According to DFT-PBE, Ba1 O6 Ru1 Sn1 Sr1 (space group I-4, tetragonal) has a density of 6.562 g/cm³, a mean distance to the nearest neighbour of 2.161 Å, a lattice constant a of 5.758 Å, a lattice constant c of 8.255 Å, a mean distance from Sr to its 8 nearest neighbours of 2.735 Å and a mean distance from Ba to its 8 nearest neighbours of 2.808 Å.
According to DFT-PBE, RuCoIrNiSi8 (space group P2/m) has a density of 6.181 g/cm³, a mean distance to the nearest neighbour of 2.353 Å, a lattice constant a of 6.886 Å, a lattice constant b of 3.870 Å, a lattice constant c of 6.905 Å and a β of the conventional cell of 111.9 °.
According to DFT-r2SCAN, TiSn3S4TeSe3 (space group Cm) has a density of 4.857 g/cm³, a mean distance to the nearest neighbour of 2.579 Å, a lattice constant a of 12.61 Å, a lattice constant b of 7.879 Å, a lattice constant c of 7.348 Å and a β of the conventional cell of 122.9 °.
According to DFT-PBEsol, Cs2TiF6 (space group P-3m1) has a density of 4.354 g/cm³, a mean distance to the nearest neighbour of 2.155 Å, a lattice constant a of 6.151 Å, a lattice constant c of 4.978 Å and a mean distance from Cs to its 12 nearest neighbours of 3.152 Å. Experiment gives Cs2TiF6 (P-3m1) a density of 4.1 g/cm³ and a = 6.15, c = 4.96 Å (hexagonal, X-ray diffraction).
At the DFT-PBE level, ordered Sr0.875Ca0.125 (space group Fm-3m, cubic) shows a density of 2.556 g/cm³, a mean distance to the nearest neighbour of 4.218 Å, a lattice constant a of 11.93 Å, a mean distance from Sr to its 12 nearest neighbours of 4.218 Å and a mean distance from Ca to its 12 nearest neighbours of 4.218 Å.
According to DFT-PBEsol, Ga1 In1 O6 Sc2 (space group Cm, monoclinic) has a density of 5.158 g/cm³, a mean distance to the nearest neighbour of 1.975 Å, a lattice constant a of 12.01 Å, a lattice constant b of 3.186 Å, a lattice constant c of 6.523 Å and a β of the conventional cell of 107.0 °.
At the DFT-PBE level, HfSi2N4 (space group Cc) shows a density of 6.321 g/cm³, a mean distance to the nearest neighbour of 1.769 Å, a lattice constant a of 6.270 Å, a lattice constant b of 9.691 Å, a lattice constant c of 5.725 Å and a β of the conventional cell of 118.6 °.
At the DFT-PBEsol level, Co8 Fe1 S4 Se4 (space group I4/mmm, tetragonal) shows a density of 6.665 g/cm³, a mean distance to the nearest neighbour of 2.204 Å, a lattice constant a of 6.900 Å, a lattice constant c of 10.17 Å, a mean distance from S to its 4 nearest neighbours of 2.182 Å and a mean distance from Se to its 4 nearest neighbours of 2.244 Å.
At the DFT-PBEsol level, Br2 Cl4 Rb2 Sn1 (space group I4/mmm, tetragonal) shows a density of 3.608 g/cm³, a mean distance to the nearest neighbour of 2.749 Å, a lattice constant a of 7.280 Å, a lattice constant c of 10.27 Å, a mean distance from Br to its nearest neighbour of 2.600 Å and a mean distance from Cl to its nearest neighbour of 2.453 Å.
According to DFT-PBEsol, ordered TaAs0.5P0.5 (space group Pc, monoclinic) has a density of 11.92 g/cm³, a mean distance to the nearest neighbour of 2.540 Å, a lattice constant a of 4.776 Å, a lattice constant b of 4.775 Å, a lattice constant c of 6.193 Å and a β of the conventional cell of 112.6 °.
At the DFT-PBE level, Ge1 N4 O2 Si3 (space group P1, triclinic) shows a density of 3.198 g/cm³, a mean distance to the nearest neighbour of 1.693 Å, a lattice constant a of 5.296 Å, a lattice constant b of 5.318 Å, a lattice constant c of 5.614 Å and a mean distance from Ge to its 4 nearest neighbours of 1.818 Å.
At the DFT-PBEsol level, Cl6 Cs1 Rb1 Sn1 (space group F-43m, cubic) shows a density of 3.403 g/cm³, a mean distance to the nearest neighbour of 2.709 Å, a lattice constant a of 10.24 Å, a mean distance from Cs to its 12 nearest neighbours of 3.621 Å and a mean distance from Rb to its 12 nearest neighbours of 3.621 Å.
At the DFT-PBEsol level, Al1 Cu2 In1 O8 Sn2 (space group C2/m, monoclinic) shows a density of 6.315 g/cm³, a mean distance to the nearest neighbour of 1.991 Å, a lattice constant a of 10.73 Å, a lattice constant b of 5.893 Å, a lattice constant c of 6.257 Å and a β of the conventional cell of 122.5 °.
According to DFT-PBEsol, ordered Sn0.25Ge0.125Si0.625 (space group P1, triclinic) has a density of 3.960 g/cm³, a mean distance to the nearest neighbour of 2.414 Å, a lattice constant a of 7.024 Å, a lattice constant b of 8.111 Å, a lattice constant c of 8.112 Å and a mean distance from Sn to its 4 nearest neighbours of 2.584 Å.
At the DFT-PBEsol level, Al1 Ga1 In2 O6 (space group Cm, monoclinic) shows a density of 6.248 g/cm³, a mean distance to the nearest neighbour of 1.947 Å, a lattice constant a of 11.23 Å, a lattice constant b of 3.101 Å, a lattice constant c of 6.654 Å and a β of the conventional cell of 104.3 °.
At the DFT-PBEsol level, Bi2TaNb3Ge4Sb2 (space group I4mm) shows a density of 10.15 g/cm³, a mean distance to the nearest neighbour of 2.755 Å, a lattice constant a of 5.288 Å, a lattice constant c of 16.52 Å, a mean distance from Nb to its 9 nearest neighbours of 2.846 Å and a mean distance from Ta to its 9 nearest neighbours of 2.839 Å.
According to DFT-PBE, W (space group Pm-3n) has a density of 18.66 g/cm³, a mean distance to the nearest neighbour of 2.613 Å, a lattice constant a of 5.077 Å and a mean distance from W to its 12 nearest neighbours of 2.902 Å. Experiment gives it a density of 19 g/cm³ (β (A15)) and a = 5.051 Å (β-W (A15)).
At the DFT-PBEsol level, Al5 Ga3 In2 Sb10 (space group Pm, monoclinic) shows a density of 4.941 g/cm³, a mean distance to the nearest neighbour of 2.670 Å, a mean distance from Ga to its 4 nearest neighbours of 2.669 Å and a mean distance from Al to its 4 nearest neighbours of 2.680 Å.
At the rev-vdW-DF2 level, ordered GeSe0.5S0.5 (space group Pm, monoclinic) shows a density of 4.821 g/cm³, a mean distance to the nearest neighbour of 2.558 Å, a mean distance from Se to its 3 nearest neighbours of 2.696 Å and a mean distance from S to its 3 nearest neighbours of 2.535 Å.
At the DFT-PBEsol level, Co1 Pt2 Si6 (space group Immm, orthorhombic) shows a density of 7.770 g/cm³, a mean distance to the nearest neighbour of 2.346 Å, a lattice constant a of 3.905 Å, a lattice constant b of 5.722 Å, a lattice constant c of 11.81 Å and a mean distance from Pt to its 8 nearest neighbours of 2.485 Å.
At the DFT-PBEsol level, Nb1 Si4 Ti1 V2 (space group Pmm2, orthorhombic) shows a density of 5.235 g/cm³, a mean distance to the nearest neighbour of 2.564 Å and a mean distance from Nb to its 12 nearest neighbours of 2.754 Å.
According to DFT-r2SCAN, S8 Sn1 Ti1 W2 (space group C2/m, monoclinic) has a density of 5.252 g/cm³, a mean distance to the nearest neighbour of 2.426 Å, a lattice constant a of 11.80 Å, a lattice constant b of 6.659 Å, a lattice constant c of 7.465 Å and a β of the conventional cell of 121.5 °.
According to DFT-PBEsol, Cl6 Cs1 Pb1 Rb1 Sn1 (space group P2/m, monoclinic) has a density of 3.795 g/cm³, a mean distance to the nearest neighbour of 2.921 Å, a lattice constant a of 7.669 Å, a lattice constant b of 5.627 Å, a lattice constant c of 7.677 Å and a β of the conventional cell of 90.02 °.
According to DFT-PBE, ScInSiGeO7 (space group P1) has a density of 4.447 g/cm³, a mean distance to the nearest neighbour of 1.770 Å, a lattice constant a of 4.873 Å, a lattice constant b of 5.510 Å, a lattice constant c of 5.513 Å and a mean distance from Ge to its 4 nearest neighbours of 1.764 Å.